CuMgMn3O8 (C2/m, monoclinic) by r2SCAN+U -> DOS effective mass md* of the conduction band 3.5 m0, effective conduction band density of states (300 K) 1.6e+20 cm^-3, energy separation to the next conduction band of the same spin 0.32 eV, energy separation to the opposite-spin conduction band minimum 0.85 eV, hole effective mass 2.8 m0, m*_DOS,h 2.4 m0
Fe6OF11 (Cm, monoclinic) by r2SCAN+U -> DOS effective mass md* of the conduction band 27 m0, effective conduction band density of states (300 K) 3.5e+21 cm^-3, energy separation to the next conduction band of the same spin 0.01 eV, m*_DOS,h 25 m0, effective density of states in the valence band at 300 K 3.2e+21 cm^-3, energy separation to the next valence band of the same spin 0.02 eV
C13H16N4O4S (P-1, triclinic) by r2SCAN+rVV10 -> DOS effective mass md* of the conduction band 10 m0, effective conduction band density of states (300 K) 8.1e+20 cm^-3, energy separation to the next conduction band 0.02 eV, hole effective mass 7.4 m0, m*_DOS,h 5.4 m0, effective density of states in the valence band at 300 K 3.1e+20 cm^-3
Sm2TmIn3Se6 (C2/m) by r2SCAN+rVV10 -> DOS effective mass md* of the conduction band 2.7 m0, effective conduction band density of states (300 K) 1.1e+20 cm^-3, energy separation to the next conduction band 0.18 eV, hole effective mass 0.23 m0, m*_DOS,h 0.25 m0, effective density of states in the valence band at 300 K 3.1e+18 cm^-3
BaCaGeS4 (P21/m) by r2SCAN+rVV10 -> DOS effective mass md* of the conduction band 0.98 m0, effective conduction band density of states (300 K) 2.4e+19 cm^-3, energy separation to the next conduction band 0.07 eV, hole effective mass 0.94 m0, m*_DOS,h 1.6 m0, effective density of states in the valence band at 300 K 5.3e+19 cm^-3
Bi2CuO3(SO4) (C2/c, monoclinic) by r2SCAN -> DOS effective mass md* of the conduction band 10 m0, effective conduction band density of states (300 K) 8.5e+20 cm^-3, energy separation to the next conduction band of the same spin 0.00 eV, hole effective mass 47 m0, m*_DOS,h 18 m0, effective density of states in the valence band at 300 K 1.9e+21 cm^-3
InW4Se8 (F-43m, cubic) by r2SCAN -> DOS effective mass md* of the conduction band 3.5 m0, effective conduction band density of states (300 K) 1.6e+20 cm^-3, energy separation to the next conduction band of the same spin 0.72 eV, energy separation to the opposite-spin conduction band minimum 0.75 eV, hole effective mass 9.3 m0, m*_DOS,h 8.0 m0
Tl2TaBr2Cl4 (C2/m, monoclinic) by r2SCAN+rVV10 -> DOS effective mass md* of the conduction band 1.8 m0, effective conduction band density of states (300 K) 6e+19 cm^-3, energy separation to the next conduction band of the same spin 0.02 eV, hole effective mass 4.4 m0, m*_DOS,h 3.0 m0, effective density of states in the valence band at 300 K 1.3e+20 cm^-3
PrZn3P3 (P6_3/mmc, hexagonal) by r2SCAN -> DOS effective mass md* of the conduction band 1.1 m0, effective conduction band density of states (300 K) 2.9e+19 cm^-3, energy separation to the next conduction band 0.03 eV, hole effective mass 0.44 m0, m*_DOS,h 0.71 m0, effective density of states in the valence band at 300 K 1.5e+19 cm^-3
RaMnF6 (R-3m) by r2SCAN+U -> DOS effective mass md* of the conduction band 7.6 m0, effective conduction band density of states (300 K) 5.2e+20 cm^-3, energy separation to the next conduction band of the same spin 0.00 eV, energy separation to the opposite-spin conduction band minimum 0.70 eV, hole effective mass 5.2 m0, m*_DOS,h 6.8 m0
Li3Sc3ZrSe8 (R-3m, rhombohedral) by r2SCAN -> DOS effective mass md* of the conduction band 1.0 m0, effective conduction band density of states (300 K) 2.7e+19 cm^-3, energy separation to the next conduction band 0.02 eV, hole effective mass 0.53 m0, m*_DOS,h 1.3 m0, effective density of states in the valence band at 300 K 3.8e+19 cm^-3
Li2ReO3 (R-3c, rhombohedral) by r2SCAN -> DOS effective mass md* of the conduction band 3.4 m0, effective conduction band density of states (300 K) 1.6e+20 cm^-3, energy separation to the next conduction band of the same spin 0.37 eV, hole effective mass 1.6 m0, m*_DOS,h 10 m0, effective density of states in the valence band at 300 K 8.3e+20 cm^-3